DFT results

r2SCAN meta-GGA run on Co5Ir3 (C2/c, monoclinic) finished: modulus of the Co atomic spin moment with SO coupling = 1.98 μ_B, net spin moment with SOC = 10.71 μB per formula unit
r2SCAN meta-GGA run on Hf5Fe4Ni (P4/mmm) finished: electric field gradient V_zz at Ni = 0.92 ×10²¹ V/m², asymmetry parameter of the electric field gradient at Ni = 0.19, magnitude of the Ni quadrupole coupling constant = 3.61 MHz, frequency of the uppermost Ni NQR line = 1.81 MHz
r²SCAN+rVV10 run on SnNS (P2_1/c, monoclinic) finished: distance between nearest nitrogen atoms = 1.10 Å, shortest Sn–S distance = 2.55 Å
r2SCAN meta-GGA run on Mn2Zn6Ga (Fmmm, orthorhombic) finished: d(log moment)/d(log volume) = 0.79, bulk modulus −V(∂P/∂V) = 89.8 GPa